DFT results

Formula & Symmetry & System & Method & Remark & Result \\
\hline
rock-salt MgSe & Fm$\bar{3}$m & $\mathrm{Ir_{Mg}}$ center, site fraction 1/16 & DFT-PBEsol & doubtful & M$_{tot}$ per cell 0.328 Bohr magnetons; maximum local spin moment 0.145 Bohr magnetons \\
wurtzite ZnTe & P63mc & Fe substituting for Zn, 25% Fe & BLYP & doubtful: the moment doesn't fit the electron count, so bands are partly filled on this k-mesh & M$_{tot}$ per cell 3.888 Bohr magnetons; maximum local spin moment 3.451 Bohr magnetons \\
CaFeSbO5 & C2/c & Mn substituting for Fe, 1 in 4 & optB88-vdW & - & M$_{tot}$ per cell 1 Bohr magnetons; maximum local spin moment 3.850 Bohr magnetons \\
hexagonal O$_{3}$PdRa & P6$_{3}$mc & $\mathrm{Co_{Pd}}$ center, site fraction 1/6 & DFT-PBEsol & - & M$_{tot}$ per cell 1 Bohr magnetons; maximum local spin moment 0.599 Bohr magnetons \\
Mg5CuO6 & C2/m & Ag substituting for Cu, 1 in 4 & MVS & doubtful: a missing or small moment may come from starting with too little spin, or none & M$_{tot}$ per cell 2 Bohr magnetons \\
hexagonal Ge$_{5}$Sn & P6$_{3}$mc & $\mathrm{P_{Ge}}$ center (site 4 of 5), site fraction 1/40 & r2SCAN+rVV10 & doubtful: the moment doesn't fit the electron count, so bands are partly filled on this k-mesh & M$_{tot}$ per cell 0.513 Bohr magnetons; maximum local spin moment 0.045 Bohr magnetons \\
orthorhombic Br$_{2}$Cl$_{2}$Cs$_{2}$Pt & Pmm2 & $\mathrm{Te_{Br}}$ center, site fraction 1/8 & WC & - & M$_{tot}$ per cell 1 Bohr magnetons; maximum local spin moment 0.740 Bohr magnetons \\
orthorhombic Cu$_{2}$HgS$_{4}$Si & Pmn2$_{1}$ & $\mathrm{Sb_{Hg}}$ center, site fraction 1/4 & WC & - & M$_{tot}$ per cell 0.999 Bohr magnetons; maximum local spin moment 0.476 Bohr magnetons \\
Ba2MnO3 & C2/c & La substituting for Ba (site 2 of 2), 1 in 8 & r2SCAN+rVV10 & not the ground state & M$_{tot}$ per cell 19 Bohr magnetons; maximum local spin moment 3.988 Bohr magnetons \\
montebrasite (AlHLiO$_{5}$P) & - & $\mathrm{Va_{Al}}^{0}$ center (site 2 of 2), 36 atoms per supercell & DFT-HSE06 & - & M$_{tot}$ per cell 3 Bohr magnetons \\
stannite Cu$_{2}$SiTe$_{4}$Zn & I$\bar{4}$2m & $\mathrm{Co_{Zn}}$ center, site fraction 1/4 & r2SCAN+rVV10 & - & M$_{tot}$ per cell 3 Bohr magnetons; maximum local spin moment 2.262 Bohr magnetons \\
trigonal HgS$_{6}$Se$_{2}$Zn$_{7}$ & P3m1 & $\mathrm{Va_{Zn}}^{0}$ center (site 6 of 7), 48 atoms per supercell & PBEsol+D3 & doubtful: the moment doesn't fit the electron count, so bands are partly filled on this k-mesh & M$_{tot}$ per cell 0.645 Bohr magnetons; maximum local spin moment 0.077 Bohr magnetons \\
scheelite-type O$_{4}$ScV & I4$_{1}$/a & $\mathrm{Se_{V}}$ center, site fraction 1/8 & DFT-PBEsol & - & M$_{tot}$ per cell 1 Bohr magnetons; maximum local spin moment 0.164 Bohr magnetons \\
tetragonal HgMg$_{2}$Te$_{4}$Zn & P$\bar{4}$m2 & $\mathrm{Li_{Hg}}$ center, site fraction 1/4 & r2SCAN+D3(BJ) & doubtful & M$_{tot}$ per cell 0.249 Bohr magnetons; maximum local spin moment 0.035 Bohr magnetons \\
orthorhombic AlNO$_{2}$Zn$_{2}$ & Cmc2$_{1}$ & $\mathrm{Cu_{Zn}}$ center, site fraction 1/12 & DFT-r2SCAN & - & M$_{tot}$ per cell 1 Bohr magnetons; maximum local spin moment 0.583 Bohr magnetons \\
tetragonal AlCu$_{2}$GaSe$_{4}$ & I$\bar{4}$2m & $\mathrm{Sn_{Al}}$ center, site fraction 1/5 & TASK & - & M$_{tot}$ per cell 1 Bohr magnetons; maximum local spin moment 0.147 Bohr magnetons \\
monoclinic Al$_{2}$CaO$_{6}$Si & Cc & $\mathrm{Zn_{Al}}$ center (4-fold site), site fraction 1/8 & DFT-r2SCAN & - & M$_{tot}$ per cell 1 Bohr magnetons; maximum local spin moment 0.432 Bohr magnetons \\
tetragonal PtS & P4$_{2}$/m & $\mathrm{Mo_{Pt}}$ center (site 3 of 3), site fraction 1/16 & DFT-PBEsol & - & M$_{tot}$ per cell 3.926 Bohr magnetons; maximum local spin moment 2.145 Bohr magnetons \\
orthorhombic Ag$_{2}$CoF$_{7}$Sc & Imma & $\mathrm{Ca_{Sc}}$ center, site fraction 1/4 & DFT-PBEsol & not the ground state; doubtful: the cell isn't fully relaxed & M$_{tot}$ per cell 13 Bohr magnetons; maximum local spin moment 2.740 Bohr magnetons \\
NaLa2RuO6 & P21/c & Re substituting for Ru, 1 in 4 & MS0 & not the ground state & M$_{tot}$ per cell 7.001 Bohr magnetons; maximum local spin moment 1.997 Bohr magnetons \\
triclinic OSe$_{3}$Te & P1 & $\mathrm{I_{Se}}$ center (site 4 of 6), site fraction 1/18 & DFT-r2SCAN & - & M$_{tot}$ per cell 1 Bohr magnetons; maximum local spin moment 0.281 Bohr magnetons \\
rutile GeO$_{2}$ & - & $\mathrm{Au_{Ge}}$ center, site fraction 1/8 & r2SCAN+rVV10 & doubtful & M$_{tot}$ per cell 0.500 Bohr magnetons; maximum local spin moment 0.220 Bohr magnetons \\
orthorhombic CdO$_{5}$Zn$_{4}$ & Imm2 & $\mathrm{As_{O}}$ center (next to 2 Cd and 2 Zn), site fraction 1/15 & optB88-vdW & - & M$_{tot}$ per cell 0.996 Bohr magnetons; maximum local spin moment 0.483 Bohr magnetons \\
trigonal Rb$_2$LiAlH$_6$ & P$\bar{3}$m1 & F$_\text{i}^{×}$ defect, supercell of 60 atoms & DFT-PBEsol & - & M$_{tot}$ per cell 1 Bohr magnetons; maximum local spin moment 0.038 Bohr magnetons \\
monoclinic Li$_{2}$MnO$_{6}$Te & C2 & $\mathrm{Va_{Li}}^{0}$ center (6-fold site), 30 atoms per supercell & mBEEF & - & M$_{tot}$ per cell 8 Bohr magnetons; maximum local spin moment 2.746 Bohr magnetons \\
rhombohedral Ag$_{3}$NO$_{3}$Se & R3c & $\mathrm{Br_{Se}}$ center, site fraction 1/4 & WC & doubtful & M$_{tot}$ per cell 0.001 Bohr magnetons; maximum local spin moment 0.000 Bohr magnetons \\
tetragonal Hg$_{7}$STe$_{6}$ & I$\bar{4}$m2 & $\mathrm{Au_{Hg}}$ center (site 4 of 4), site fraction 1/14 & r2SCAN+rVV10 & doubtful & M$_{tot}$ per cell 0.333 Bohr magnetons; maximum local spin moment 0.047 Bohr magnetons \\
MgZn6O7 & Cm & Ag substituting for Zn (site 3 of 6), 1 in 18 & vdW-DF2 & - & M$_{tot}$ per cell 1 Bohr magnetons; maximum local spin moment 0.275 Bohr magnetons \\
Sc2In2GaN5 & Immm & Cd substituting for Sc, 1 in 6 & DFT-PBEsol & doubtful: the moment doesn't fit the electron count, so bands are partly filled on this k-mesh & M$_{tot}$ per cell 0.771 Bohr magnetons; maximum local spin moment 0.090 Bohr magnetons \\
gamma-erbium trihydride & - & neutral H vacancy defect (9-fold site), supercell of 24 atoms & HISS & - & M$_{tot}$ per cell 18.99 Bohr magnetons; maximum local spin moment 2.980 Bohr magnetons \\
ZrTiSeTe3 & Pm & Fe substituting for Ti, 12.5% Fe & DFT-HSE06 & - & M$_{tot}$ per cell 3.3 Bohr magnetons; maximum local spin moment 3.425 Bohr magnetons \\
triclinic PSbSnSr$_{2}$ & P$\bar{1}$ & $\mathrm{Cd_{Sb}}$ center, site fraction 1/6 & TM & - & M$_{tot}$ per cell 0.970 Bohr magnetons \\